| Crystal | Space group | Case | Method | Remark | Result |
|---|---|---|---|---|---|
| the gas-phase dissociation S(OMe)2 → S(OMe) + OCH3 | - | - | ωB97M-V//ωB97X-D3(BJ) | not checked against measurements | bond cleavage energy at 0 K 2.71 eV |
| low-density a-InGaZnO4 (ρ = 4.75 g/cm³) | - | Ga atom (bonded to 4 O at 1.80 to 1.90 Å), defect-free, quenched sample 6 | r2SCAN meta-GGA | such values missed their lab check; a learned potential made the glass | ⁷¹Ga quadrupole coupling C_Q (eQV_zz/h) -18.2 MHz; EFG asymmetry parameter η 0.08 |
| O at an interstitial site in amorphous In-Zn oxide (In:Zn = 5:1 at. ratio) | - | at a site where it rests at charge 0 as a peroxide ion, with O bonded to In at 2.31 Å, In at 2.36 Å, In at 2.42 Å, and O bonded to Zn at 2.06 Å, In at 2.20 Å, In at 2.39 Å | HSE06 (relaxed in HSE06) | a learned potential made the glass; not checked against measurements, and a related check on crystals missed; one site in one model; a lower form of another sort isn't counted | defect correlation energy U_eff -1.30 eV |
| ZB InAs | - | Hf dopant on an In site (HfIn), charge +1, no free-carrier scattering, 1e20 defects/cm³ | r2SCAN + T-matrix and Boltzmann transport | this method missed its lab check on dopants that give free carriers; the defect's scattering is probably a little low; the host's gap nearly or wholly closes in this functional | κ_lat(200 K) 23.0 W/(m K); κ_lat(400 K) 12.4 W/(m K); κ_lat(600 K) 8.18 W/(m K) |
| InCl3 adsorbate on a hydroxylated In2O3(111) surface (bixbyite structure) with a bridging OH coverage of 3.4 per nm² | - | coverage 0.56 per nm², intact | ωB97M-V//r2SCAN+rVV10 | not checked against measurements; counts from the monomer, though the vapour can be largely dimers | adsorbate binding energy Eb (more negative = stronger binding) -2.74 eV |
| reaction SiH4* + Cl* → SiH3* + HCl* on the Co/Si-terminated CoSi(100) surface | - | - | RPBE//rev-vdW-DF2 | - | barrier height from the separately adsorbed reactants 0.68 eV |
| the gas-phase protolysis Pt(CH3)2(cod) + HCl → Pt(CH3)(cod)Cl + CH4 | - | cod: 1,5-cyclooctadiene | transition-state theory with Eckart tunneling on PW6B95-D3(BJ)//ωB97X-D3(BJ) | the same calculation in ωB97M-V missed its lab check on rates | log10(k∞/cm³ molecule⁻¹ s⁻¹) at 100 °C -19.8; log10(k∞/cm³ molecule⁻¹ s⁻¹) at 200 °C -18.5; log10(k∞/cm³ molecule⁻¹ s⁻¹) at 300 °C -17.7; log10(k∞/cm³ molecule⁻¹ s⁻¹) at 400 °C -17.0 |
| gas-phase dissociative electron attachment e⁻ + ReO(OMe) → ReO⁻ + OCH3 | - | - | r2SCAN-D4//ωB97X-D3(BJ) | not checked against measurements | thermochemical onset at 0 K 3.16 eV |
| clean rutile TiO2(110) surface | - | etch step CF4(g) → CF3 (on 1 O and 1 Ti) + F (on 1 Ti) (CF4 breaking its C-F bond), 1.15 nm² cell | transition-state theory on RPBE//r2SCAN+rVV10 | not checked against measurements; sensitive to the slab's thickness | log10 of the rate per vacant site in s⁻¹ for barrier crossing from the gas phase, 1 Torr and 25 °C -44.4; log10 of the rate per vacant site in s⁻¹ for barrier crossing from the gas phase, 1 Torr and 250 °C -24.3; log10 of the rate per vacant site in s⁻¹ for barrier crossing from the gas phase, 1 Torr and 600 °C -13.3 |
| a Si dangling bond (backed by two Ge and one Si) near the interface of HfO2/SiO2 on Si0.75Ge0.25(001) strained to Si | - | 0.6 Å into the Si0.75Ge0.25 from interface 4, the lower (001) face of Si0.75Ge0.25 against SiO2, total charge 0, reaction: Si-H → bare Si + H on a nearby anion | HISS | one path at one site in one model; the products have a lower arrangement; the same calculation in HSE06 missed its lab check | back-reaction barrier, Eb,rev 0.41 eV; reaction energy 2.08 eV |
| Ru (0001), bare | - | reaction Hf(NEtMe)4 → C12H31HfN4* + H* (by C-H scission; Hf(NEtMe)4 = tetrakis(ethylmethylamido)hafnium) at a full inhibitor layer of trimethoxy(propyl)silane (bound by Si(nPr)(OMe)3 → SiC6H15O3* + ½ H2; 1.9 per nm²), 1.57 nm² cell | rev-vdW-DF2//r2SCAN+rVV10 | not checked against measurements; an unconfirmed saddle; the inhibitors move aside, over an unknown barrier | ΔETS (vs. separated reactants) 0.53 eV; activation barrier from the adsorbed state 1.29 eV; inhibitor-induced shift in transition-state energy (inhibited minus uninhibited surface, each at its best site) 3.24 eV |
| amorphous In-Ga-Zn-O (In:Ga:Zn = 1:3:6) | - | In atom (bonded to 5 O; 3.59 Å from the defect) at an O vacancy (charge +2; the missing O was bonded to 2 In, 1 Ga and 1 Zn; nearest metals In at 2.0 Å, Zn at 2.2 Å, Ga at 2.3 Å, In at 2.7 Å and Zn at 3.3 Å) | r2SCAN meta-GGA | not checked against measurements; a learned potential made the glass; includes a lasting rearrangement of the glass; without the cell's charged background, about 0.2 eV higher per unit of positive charge; with the core hole its sign may differ | In 1s BE shift (initial state only) vs. mean In BE of the defect-free film -0.23 eV; initial-state In 1s core-level shift (CLS) from the same atom's binding energy in the pristine structure -0.17 eV |
| SnO2 (P42/mnm) with F on 1.56% of the O sites (8.6×10²⁰ cm⁻³) | - | periodic array of neutral dopants, at the undoped r2SCAN lattice, no spin-orbit coupling | r2SCAN meta-GGA | the same calculation in HSE06 missed its lab check | theoretical band-gap change ΔEg for jellium electron doping of the pure host to the same carrier concentration -0.005 eV; upward shift of the absorption onset energy (pristine host, same electron density, uniform neutralising background) 1.276 eV; optical effective mass for the same electron doping modelled by a uniform neutralising background instead of dopants 0.376 m_0; unscreened free-carrier plasma energy of the undoped crystal with as many electrons and a uniform neutralising background 1.78 eV |
| a-SiO2 with an OH site density of 4.1 sites/nm² | - | H2 adsorbed on a full inhibitor layer of benzotriazole (bound by benzotriazole + OH* → C6H4N3* + H2O; 2.1 per nm²), 1.45 nm² cell | transition-state theory on r2SCAN+rVV10 | this method missed its lab check on layers' densities and losses; one patch of a glass that a learned potential made; the slab has a lower form | log10 of the attempt frequency for molecular desorption in s⁻¹ at 250 °C 12.1; log10 of the first-order rate constant for molecular desorption in s⁻¹ at 150 °C 12.4; log10 of the first-order rate constant for molecular desorption in s⁻¹ at 250 °C 12.3; log10 of the first-order rate constant for molecular desorption in s⁻¹ at 350 °C 12.3; log10 of the first-order rate constant for molecular desorption in s⁻¹ at 450 °C 12.2 |
| VSi2 | P6_222, #180 | silicon-on-vanadium-site plus vanadium monovacancy pair | RPBE | not checked against measurements; uses lower magnetic states in which it wasn't relaxed | pairing energy for V vacancy and Si on V's site (positive = bound) 0.32 eV |
| AlN in the flat-layer P6_3/mmc-type hexagonal structure (planarity imposed), 8.33% of cation sites occupied by B | - | clamped to the wurtzite phase's (0001) plane at -3% biaxial strain, one quasi-random Al44B4N48 cell | HSE06 on r2SCAN+rVV10 geometries | this method missed its lab check | theoretical E_gap (counting any defect levels) 5.05 eV |